Relaxed structures from a DFT study of the Al vacancy at the Al core of the 30° Shockley partial in AlAs (F-43m)

They can include metastable forms and reference structures, such as a clean host or a free molecule. Learned potentials proposed many of the starting structures, and made any amorphous part.

The defect in the dipole's cell (Al287As288, charge +2, net moment 1 μB), relaxed in r2SCAN:
575
Lattice="21.4726 -19.6914 0.9582 20.3661 19.6914 -0.876 0 0 16.0645" pbc="T T T"
As 12.509 9.419 -0.362
Al 28.767 10.226 -0.311
Al 14.837 10.255 -0.27
As 14.85 12.736 -0.283
As 17.215 6.145 -0.19
Al 19.539 6.955 -0.152
Al 26.482 6.964 -0.193
As 19.509 9.413 -0.188
As 26.459 9.412 -0.224
Al 21.83 10.225 -0.179
As 21.83 12.683 -0.166
Al 17.191 13.53 -0.196
Al 24.146 13.497 -0.19
Al 17.288 3.689 -0.111
Al 24.24 3.679 -0.057
As 24.18 6.133 -0.141
As 17.24 15.998 -0.147
As 24.168 15.955 -0.127
Al 19.584 16.813 -0.099
As 21.94 2.854 -0.046
As 13 -0.463 0.131
As 19.775 -0.415 0.085
Al 15.246 0.416 0.057
Al 22.084 0.401 0.092
As 17.595 -3.689 0.209
As 24.577 -3.706 0.242
Al 19.907 -2.871 0.19
As 26.648 -0.444 0.155
Al 28.907 0.383 0.159
Al 13.019 -2.926 0.279
Al 26.895 -2.891 0.295
As 29.334 -6.965 0.416
Al 10.745 -6.312 0.453
Al 31.661 -6.125 0.513
As 10.781 -3.902 0.461
As 31.692 -3.64 0.461
As 8.404 -7.025 0.585
Al 6.103 -2.909 0.694
Al 34.042 -2.856 0.706
As 6.146 -0.436 0.834
Al 31.954 0.548 0.794
As 34.2 -0.383 0.871
Al 3.906 0.439 0.926
As 41.184 -0.409 0.984
Al 38.862 0.423 0.987
As 4.237 2.881 1.181
Al 6.598 3.68 1.261
Al 34.52 3.738 1.354
As 6.651 6.141 1.371
As 34.571 6.18 1.46
As 32.232 2.879 1.571
Al 8.998 6.925 1.563
Al 11.342 10.248 1.629
As 9.597 -0.62 1.749
As 11.443 2.815 1.67
As 13.705 6.139 1.723
Al 29.946 6.994 1.683
As 29.942 9.437 1.682
Al 13.766 3.678 1.8
As 27.65 6.156 1.813
Al 16.033 6.965 1.798
As 16.011 9.431 1.752
As 22.989 9.405 1.83
Al 18.341 10.239 1.81
Al 25.302 10.22 1.795
As 18.35 12.703 1.815
As 25.296 12.674 1.805
Al 20.678 13.514 1.843
As 18.462 2.862 1.924
Al 27.675 3.707 1.889
As 20.706 6.134 1.868
Al 23.02 6.95 1.866
As 20.725 15.977 1.902
Al 23.05 16.804 1.9
As 25.397 2.855 1.968
Al 20.777 3.678 1.952
As 18.742 -16.819 2.136
Al 21.07 -15.988 2.12
As 16.319 -0.415 2.122
As 23.248 -0.428 2.128
Al 11.788 0.4 2.057
Al 18.624 0.41 2.094
As 21.136 -13.53 2.218
Al 23.464 -12.712 2.24
As 21.08 -3.696 2.208
Al 16.444 -2.872 2.221
Al 23.396 -2.884 2.232
As 30.19 -0.411 2.184
Al 25.539 0.405 2.152
Al 16.522 -12.696 2.264
As 23.487 -10.251 2.281
As 16.525 -10.243 2.309
Al 18.842 -9.424 2.272
Al 25.816 -9.441 2.336
As 18.82 -6.968 2.268
As 25.809 -6.978 2.322
Al 14.183 -6.168 2.342
Al 21.137 -6.153 2.263
As 14.144 -3.71 2.307
As 28.102 -3.702 2.334
Al 11.894 -9.455 2.448
Al 28.137 -6.166 2.403
Al 9.565 -3.022 2.386
Al 30.424 -2.862 2.392
As 30.491 -10.287 2.485
As 11.882 -7.01 2.484
As 32.832 -6.962 2.545
Al 7.242 -6.218 2.606
Al 35.167 -6.153 2.688
As 7.255 -3.766 2.653
As 35.212 -3.675 2.731
Al 7.496 0.409 2.722
Al 37.565 -2.875 2.831
As 2.807 -0.422 2.928
As 37.686 -0.404 2.986
Al 0.508 0.421 2.952
Al 35.398 0.481 2.951
As 7.82 2.818 3.255
As 35.636 2.905 3.349
Al 33.435 6.98 3.5
Al 10.19 3.585 3.61
Al 31.1 3.708 3.627
As 10.18 6.07 3.6
As 31.13 6.154 3.648
Al 12.509 6.934 3.709
As 12.508 9.412 3.659
Al 28.783 10.226 3.709
As 17.207 6.141 3.824
Al 26.495 6.962 3.829
As 19.507 9.415 3.823
As 26.47 9.414 3.795
Al 14.84 10.237 3.753
Al 21.828 10.23 3.835
As 14.857 12.709 3.75
As 21.837 12.693 3.844
Al 17.193 13.517 3.824
Al 24.156 13.51 3.824
As 14.948 2.857 3.85
As 28.84 2.876 3.904
Al 17.277 3.68 3.909
As 24.191 6.135 3.88
Al 19.533 6.954 3.864
As 17.245 15.984 3.879
As 24.209 15.975 3.882
Al 19.581 16.806 3.92
As 21.953 2.856 3.977
Al 24.253 3.68 3.971
As 22.211 -16.814 4.12
Al 24.548 -15.988 4.149
As 19.809 -0.419 4.106
Al 15.094 0.408 4.096
Al 22.108 0.403 4.126
Al 17.599 -15.976 4.153
Al 19.983 -12.7 4.232
As 17.612 -3.698 4.226
Al 19.919 -2.876 4.209
As 12.755 -0.432 4.194
As 26.748 -0.434 4.17
Al 29.021 0.446 4.155
As 17.661 -13.521 4.259
As 24.62 -13.529 4.25
Al 26.956 -12.719 4.328
As 19.998 -10.242 4.277
Al 15.374 -9.435 4.331
Al 22.321 -9.428 4.285
As 15.354 -6.982 4.333
As 22.306 -6.968 4.279
Al 17.663 -6.154 4.279
Al 24.631 -6.161 4.316
As 24.582 -3.7 4.26
Al 12.961 -2.887 4.3
Al 26.906 -2.893 4.314
As 13.067 -10.273 4.419
As 26.989 -10.254 4.357
As 29.332 -6.968 4.433
Al 29.324 -9.446 4.471
Al 10.691 -6.156 4.478
Al 31.66 -6.122 4.526
As 10.648 -3.666 4.491
As 31.674 -3.626 4.452
As 8.399 -7.012 4.603
Al 6.17 -2.905 4.702
Al 34.042 -2.894 4.752
As 6.421 -0.438 4.796
Al 4.077 0.41 4.902
As 34.307 -0.421 4.988
As 41.173 -0.418 5.013
Al 38.881 0.428 5.027
As 4.262 2.865 5.182
Al 6.613 3.67 5.258
Al 34.588 3.773 5.42
As 6.66 6.134 5.376
As 34.59 6.208 5.497
Al 32.268 0.63 5.627
Al 9.001 6.925 5.573
Al 11.34 10.255 5.645
As 11.399 2.786 5.71
As 32.272 3.011 5.674
As 13.692 6.121 5.745
Al 29.978 6.945 5.695
As 29.955 9.399 5.691
Al 13.742 3.654 5.826
As 27.669 6.142 5.831
Al 16.025 6.95 5.816
As 16.009 9.416 5.774
As 22.986 9.406 5.843
Al 18.34 10.229 5.826
Al 25.299 10.217 5.807
As 18.355 12.693 5.831
As 25.289 12.67 5.823
As 18.467 2.863 5.937
Al 27.713 3.694 5.927
As 20.706 6.136 5.882
Al 23.02 6.95 5.88
Al 20.681 13.511 5.857
As 20.734 15.974 5.912
Al 23.058 16.808 5.902
As 25.429 2.849 5.988
Al 20.781 3.679 5.967
As 18.73 -16.81 6.147
Al 21.059 -15.981 6.133
As 16.338 -0.421 6.078
Al 18.637 0.41 6.084
As 21.133 -13.523 6.232
As 21.089 -3.689 6.231
Al 16.444 -2.877 6.221
As 23.296 -0.421 6.152
As 30.21 -0.416 6.23
Al 25.605 0.399 6.178
Al 16.539 -12.68 6.289
Al 23.46 -12.702 6.256
As 16.532 -10.23 6.334
As 23.488 -10.242 6.296
Al 18.849 -9.416 6.293
As 18.825 -6.96 6.291
As 25.814 -6.969 6.339
Al 14.187 -6.175 6.341
Al 21.143 -6.147 6.283
As 14.146 -3.719 6.284
Al 23.406 -2.879 6.254
Al 11.662 0.387 6.274
Al 11.897 -9.468 6.43
Al 25.817 -9.434 6.354
As 11.885 -7.022 6.429
Al 28.144 -6.16 6.421
As 28.117 -3.69 6.354
Al 30.453 -2.885 6.43
As 30.492 -10.286 6.501
As 32.828 -6.953 6.564
Al 7.234 -6.226 6.629
Al 9.537 -3.018 6.621
Al 35.171 -6.166 6.716
As 7.23 -3.779 6.704
As 35.221 -3.694 6.767
Al 37.576 -2.886 6.857
As 2.853 -0.416 6.876
Al 0.556 0.424 6.926
Al 7.364 0.434 6.94
As 37.749 -0.419 7.036
Al 35.482 0.475 7.067
As 9.539 -0.611 7.244
As 7.78 2.854 7.291
As 35.671 2.908 7.408
Al 33.44 7.009 7.536
Al 10.165 3.604 7.639
As 10.171 6.084 7.619
As 31.145 6.159 7.705
Al 12.504 6.941 7.726
As 12.506 9.42 7.676
Al 28.775 10.211 7.706
Al 31.148 3.709 7.785
As 17.213 6.146 7.841
Al 26.494 6.951 7.84
As 19.506 9.415 7.841
As 26.464 9.402 7.805
Al 14.841 10.235 7.773
As 14.862 12.705 7.776
Al 17.201 13.508 7.842
Al 24.142 13.5 7.839
As 14.968 2.858 7.862
As 28.88 2.875 7.949
Al 17.285 3.69 7.92
As 24.189 6.128 7.891
Al 19.536 6.957 7.878
Al 21.826 10.228 7.85
As 21.827 12.686 7.862
As 17.265 15.971 7.895
As 24.164 15.958 7.901
Al 19.603 16.806 7.937
As 21.956 2.854 7.99
Al 24.261 3.673 7.984
As 22.224 -16.81 8.121
As 19.799 -0.41 8.124
Al 15.242 0.415 8.089
Al 22.119 0.401 8.143
Al 17.624 -15.97 8.186
Al 24.561 -15.986 8.15
As 17.602 -3.685 8.244
Al 19.915 -2.866 8.226
As 12.996 -0.464 8.163
As 26.821 -0.418 8.214
As 17.676 -13.515 8.281
As 24.627 -13.526 8.256
Al 19.995 -12.694 8.253
Al 26.964 -12.723 8.337
As 20.008 -10.237 8.295
Al 22.33 -9.421 8.304
As 22.317 -6.961 8.296
Al 17.658 -6.143 8.297
Al 24.641 -6.15 8.334
As 24.599 -3.688 8.277
Al 13.017 -2.928 8.31
Al 26.924 -2.88 8.342
Al 29.114 0.455 8.278
As 26.993 -10.254 8.371
As 13.054 -10.234 8.441
Al 15.371 -9.419 8.352
As 15.344 -6.964 8.353
Al 29.327 -9.441 8.488
As 29.338 -6.96 8.451
Al 10.744 -6.315 8.482
Al 31.663 -6.103 8.55
As 10.779 -3.904 8.491
As 31.688 -3.605 8.498
As 8.405 -7.036 8.608
Al 6.099 -2.906 8.722
Al 34.07 -2.862 8.781
As 6.142 -0.433 8.86
As 34.306 -0.403 9.025
As 41.27 -0.42 9.02
Al 3.903 0.443 8.951
Al 38.979 0.423 9.04
As 4.234 2.885 9.207
Al 6.596 3.682 9.291
As 6.652 6.144 9.404
Al 34.594 3.769 9.483
As 34.604 6.207 9.516
Al 8.998 6.929 9.596
As 11.441 2.815 9.701
Al 29.955 7 9.7
As 29.945 9.442 9.705
Al 11.339 10.264 9.664
As 9.592 -0.619 9.776
As 32.327 2.916 9.793
Al 13.763 3.678 9.832
As 13.704 6.138 9.755
As 27.664 6.148 9.845
Al 16.034 6.958 9.834
As 16.015 9.421 9.794
Al 18.344 10.231 9.846
Al 25.301 10.221 9.818
As 25.295 12.675 9.832
As 20.704 6.137 9.896
Al 23.018 6.952 9.891
As 22.988 9.408 9.857
As 18.357 12.693 9.855
Al 20.682 13.51 9.879
As 20.733 15.971 9.942
Al 23.056 16.803 9.935
As 18.461 2.864 9.952
As 25.431 2.853 10.004
Al 20.776 3.681 9.977
Al 27.713 3.697 9.953
Al 21.089 -15.98 10.148
Al 11.783 0.399 10.088
Al 18.623 0.412 10.12
As 18.77 -16.812 10.165
As 21.148 -13.521 10.25
As 21.1 -3.681 10.242
As 16.318 -0.413 10.151
As 23.33 -0.412 10.167
Al 25.653 0.407 10.212
Al 16.549 -12.675 10.308
Al 23.473 -12.702 10.272
As 16.54 -10.225 10.345
As 23.496 -10.24 10.313
Al 18.856 -9.41 10.307
As 18.833 -6.954 10.301
Al 21.151 -6.139 10.297
As 14.144 -3.706 10.338
Al 16.444 -2.87 10.252
Al 23.42 -2.869 10.271
Al 25.823 -9.427 10.369
As 25.821 -6.962 10.356
Al 14.184 -6.164 10.373
Al 28.148 -6.144 10.438
As 28.124 -3.674 10.378
Al 9.562 -3.021 10.415
As 30.318 -0.376 10.363
As 30.491 -10.281 10.521
Al 11.896 -9.449 10.479
As 11.882 -7.004 10.515
Al 30.451 -2.846 10.479
Al 32.573 0.552 10.468
As 32.825 -6.94 10.588
Al 7.24 -6.216 10.627
Al 35.17 -6.156 10.736
As 7.252 -3.764 10.68
As 35.227 -3.688 10.789
Al 7.491 0.41 10.752
Al 37.592 -2.904 10.871
As 37.877 -0.453 11.036
As 2.834 -0.424 10.968
Al 0.545 0.422 11.002
Al 35.621 0.381 11.046
As 7.817 2.819 11.286
As 35.741 2.859 11.409
Al 33.443 7.011 11.539
Al 10.188 3.585 11.641
As 10.179 6.07 11.632
Al 31.119 3.824 11.733
As 31.12 6.255 11.705
Al 12.508 6.935 11.74
As 12.508 9.414 11.688
Al 28.774 10.245 11.724
Al 26.489 6.968 11.849
As 26.467 9.42 11.819
Al 14.84 10.235 11.791
As 14.862 12.705 11.79
As 14.946 2.857 11.88
Al 17.276 3.679 11.939
As 17.209 6.138 11.859
As 24.186 6.139 11.902
Al 19.534 6.953 11.895
As 19.509 9.414 11.859
Al 21.831 10.229 11.867
As 21.84 12.691 11.88
Al 17.198 13.507 11.864
Al 24.159 13.51 11.856
As 17.255 15.968 11.927
As 24.212 15.974 11.918
As 21.95 2.859 11.998
As 28.882 2.899 11.969
Al 24.25 3.685 11.989
Al 19.589 16.799 11.961
As 19.812 -0.416 12.123
Al 15.091 0.409 12.124
Al 22.111 0.406 12.132
As 22.225 -16.81 12.153
Al 17.657 -15.965 12.199
Al 24.558 -15.983 12.182
Al 19.923 -2.871 12.237
As 12.751 -0.43 12.224
As 17.689 -13.509 12.297
As 24.627 -13.523 12.283
Al 20.005 -12.688 12.269
As 20.013 -10.23 12.311
Al 22.335 -9.413 12.319
As 22.323 -6.952 12.312
Al 17.668 -6.147 12.31
As 17.615 -3.692 12.256
As 24.614 -3.673 12.297
Al 12.96 -2.884 12.33
As 26.879 -0.384 12.266
Al 26.961 -12.711 12.361
As 26.994 -10.244 12.389
Al 15.382 -9.42 12.365
As 15.359 -6.97 12.365
Al 24.649 -6.137 12.352
Al 26.942 -2.849 12.37
Al 29.211 0.493 12.398
As 13.074 -10.246 12.454
Al 29.326 -9.431 12.506
As 29.337 -6.95 12.468
Al 10.689 -6.148 12.507
As 10.646 -3.659 12.521
As 31.664 -3.585 12.534
As 8.395 -6.997 12.626
Al 31.655 -6.082 12.573
Al 6.173 -2.907 12.735
Al 34.002 -2.725 12.708
As 33.982 -0.211 12.749
As 6.427 -0.439 12.833
Al 4.084 0.409 12.948
As 41.22 -0.429 13.066
Al 38.941 0.423 13.092
As 4.264 2.866 13.219
Al 6.614 3.671 13.292
Al 34.606 3.749 13.433
As 6.661 6.136 13.408
As 34.588 6.201 13.522
Al 9.003 6.928 13.604
As 11.399 2.786 13.742
As 32.274 3.092 13.72
Al 29.93 7.025 13.717
As 29.935 9.462 13.721
Al 11.344 10.259 13.673
As 13.694 6.12 13.775
As 16.012 9.416 13.81
Al 25.299 10.219 13.837
Al 13.743 3.653 13.858
As 20.706 6.136 13.912
As 27.645 6.163 13.858
Al 16.027 6.95 13.851
Al 23.019 6.951 13.908
As 22.987 9.406 13.875
Al 18.343 10.228 13.863
As 18.358 12.691 13.873
As 25.291 12.671 13.855
Al 20.684 13.508 13.894
Al 23.06 16.806 13.941
As 18.464 2.863 13.966
As 25.403 2.861 14.008
Al 20.777 3.68 13.991
Al 27.686 3.714 13.953
As 20.737 15.97 13.955
As 16.335 -0.42 14.105
Al 18.633 0.41 14.104
As 18.773 -16.812 14.191
Al 21.088 -15.976 14.175
As 23.258 -0.422 14.163
Al 25.554 0.408 14.17
As 21.148 -13.517 14.269
Al 16.542 -12.683 14.318
Al 23.472 -12.692 14.291
As 23.499 -10.231 14.33
Al 18.851 -9.417 14.324
As 18.824 -6.961 14.322
Al 21.143 -6.148 14.314
As 14.145 -3.713 14.315
As 21.085 -3.69 14.26
Al 16.444 -2.875 14.251
Al 23.402 -2.878 14.279
Al 11.663 0.387 14.308
As 16.532 -10.231 14.365
Al 25.829 -9.415 14.387
As 25.836 -6.945 14.373
Al 14.188 -6.168 14.373
As 28.17 -3.627 14.398
As 30.495 -10.283 14.531
Al 11.893 -9.45 14.461
As 11.884 -7.007 14.461
Al 28.167 -6.112 14.454
Al 30.497 -2.712 14.526
As 30.55 -0.202 14.529
As 32.83 -6.949 14.589
Al 7.236 -6.225 14.663
Al 35.155 -6.11 14.716
As 7.232 -3.778 14.738
As 35.185 -3.619 14.73
Al 9.538 -3.016 14.655
Al 37.549 -2.86 14.868
As 2.854 -0.418 14.924
Al 35.309 0.482 14.896
As 37.634 -0.39 15.002
Al 0.555 0.42 14.986
Al 7.367 0.433 14.977
As 9.543 -0.611 15.281
As 7.781 2.853 15.324
As 35.679 2.877 15.411
Al 33.423 7.014 15.55
Al 10.167 3.604 15.672
Al 31.055 3.805 15.738
As 10.173 6.084 15.65
As 31.099 6.241 15.699
Al 12.507 6.94 15.756
As 14.97 2.858 15.895
As 28.814 2.863 15.963
As 22.231 -16.814 16.169
Al 17.624 -15.982 16.207
Al 24.565 -15.987 16.191
As 17.67 -13.526 16.31
As 24.628 -13.528 16.292
Al 19.989 -12.701 16.284
As 20.003 -10.244 16.327
Al 22.325 -9.428 16.335
As 22.308 -6.971 16.327
Al 17.654 -6.146 16.328
Al 26.964 -12.725 16.37
As 26.992 -10.256 16.403
Al 15.366 -9.42 16.381
As 15.34 -6.966 16.384
Al 24.631 -6.162 16.364
As 13.048 -10.229 16.467
Al 29.325 -9.444 16.517
